{"formula": "alpha-quartz SiO2", "sg": "P3221", "case": "Ge on Si's site next to interstitial H, charge -1, atom: O with 1 Si at 1.59 Å and 1 Ge at 1.89 Å, 1.7 Å from the defect", "xc": "r²SCAN", "ground-state Bader charge of O [e]": -1.49, "defect-induced change in the Bader charge on oxygen [e]": 0.14}